{"formula": "Ba₂Cu₂P₂Te₂O₁₃", "sg": "C2/c, #15", "xc": "DFT (r2SCAN)", "electron density of states mass [m_e]": 3.0, "effective density of conduction states at 300 K [per cm³]": 1.3e+20, "distance to the next conduction band of its spin [eV]": 0.01, "distance to the conduction bottom of the other spin [eV]": 0.12, "hole mass [m_e]": 5.2, "hole density of states mass [m_e]": 7.2}
{"formula": "Rb₄LaAc₃S₈", "sg": "R-3m, #166", "xc": "r2SCAN+rVV10", "electron density of states mass [m_e]": 0.98, "effective density of conduction states at 300 K [per cm³]": 2.4e+19, "distance to the next conduction band [eV]": 0.02, "hole mass [m_e]": 2.5, "hole density of states mass [m_e]": 5.5, "effective density of valence states at 300 K [per cm³]": 3.3e+20}
{"formula": "MgCo₂V₂O₈", "sg": "C2/m, #12", "xc": "r2SCAN+U", "electron density of states mass [m_e]": 13, "effective density of conduction states at 300 K [per cm³]": 1.1e+21, "distance to the next conduction band of its spin [eV]": 0.00, "hole mass [m_e]": 4.4, "hole density of states mass [m_e]": 4.8, "effective density of valence states at 300 K [per cm³]": 2.6e+20}
{"formula": "C₂H₅N₃S₂", "sg": "P2₁, #4", "xc": "r2SCAN+rVV10", "electron density of states mass [m_e]": 7.2, "effective density of conduction states at 300 K [per cm³]": 4.8e+20, "distance to the next conduction band [eV]": 0.00, "hole mass [m_e]": 5.4, "hole density of states mass [m_e]": 5.9, "effective density of valence states at 300 K [per cm³]": 3.6e+20}
{"formula": "FrFe(SeO4)2", "sg": "R-3", "xc": "r2SCAN+U", "electron density of states mass [m_e]": 14, "effective density of conduction states at 300 K [per cm³]": 1.4e+21, "distance to the next conduction band of its spin [eV]": 0.00, "hole mass [m_e]": 13, "hole density of states mass [m_e]": 13, "effective density of valence states at 300 K [per cm³]": 1.2e+21}
{"formula": "Sr₂GdWO₆", "sg": "C2/m, #12", "xc": "r2SCAN+U", "electron density of states mass [m_e]": 2.1, "effective density of conduction states at 300 K [per cm³]": 7.6e+19, "distance to the next conduction band of its spin [eV]": 0.17, "hole mass [m_e]": 4.4, "hole density of states mass [m_e]": 7.5, "effective density of valence states at 300 K [per cm³]": 5.2e+20}
{"formula": "SnIBr", "sg": "P3m1, #156", "xc": "r2SCAN+rVV10", "electron density of states mass [m_e]": 0.45, "effective density of conduction states at 300 K [per cm³]": 7.7e+18, "distance to the next conduction band [eV]": 1.02, "hole mass [m_e]": 1.0, "hole density of states mass [m_e]": 2.2, "effective density of valence states at 300 K [per cm³]": 8.2e+19}
{"formula": "MgNpS₃", "sg": "P2₁/m, #11", "xc": "DFT (r2SCAN)", "electron density of states mass [m_e]": 11, "effective density of conduction states at 300 K [per cm³]": 8.7e+20, "distance to the next conduction band of its spin [eV]": 0.04, "hole mass [m_e]": 0.40, "hole density of states mass [m_e]": 0.46, "effective density of valence states at 300 K [per cm³]": 7.8e+18}
{"formula": "YIr₂O₆", "sg": "P-31m, #162", "xc": "DFT (r2SCAN)", "electron density of states mass [m_e]": 6.1, "effective density of conduction states at 300 K [per cm³]": 3.7e+20, "distance to the next conduction band of its spin [eV]": 0.07, "hole mass [m_e]": 5.1, "hole density of states mass [m_e]": 11, "effective density of valence states at 300 K [per cm³]": 9.8e+20}
{"formula": "CoTi₂O₅", "sg": "C2/c, #15", "xc": "r2SCAN+U", "electron density of states mass [m_e]": 9.4, "effective density of conduction states at 300 K [per cm³]": 7.3e+20, "distance to the next conduction band of its spin [eV]": 0.01, "hole mass [m_e]": 2.5, "hole density of states mass [m_e]": 3.3, "effective density of valence states at 300 K [per cm³]": 1.5e+20}
{"formula": "C₁₁H₂₄BrNO₂", "sg": "P-1, #2", "xc": "r2SCAN+rVV10", "electron density of states mass [m_e]": 7.5, "effective density of conduction states at 300 K [per cm³]": 5.1e+20, "distance to the next conduction band [eV]": 0.07, "hole density of states mass [m_e]": 19, "effective density of valence states at 300 K [per cm³]": 2.1e+21, "distance to the next valence band [eV]": 0.00}
{"formula": "(C₄H₄N₂)(C₂I₂F₄)", "sg": "P-1, #2", "xc": "r2SCAN+rVV10", "electron density of states mass [m_e]": 9.7, "effective density of conduction states at 300 K [per cm³]": 7.6e+20, "distance to the next conduction band [eV]": 0.38, "hole mass [m_e]": 1.6, "hole density of states mass [m_e]": 6.0, "effective density of valence states at 300 K [per cm³]": 3.7e+20}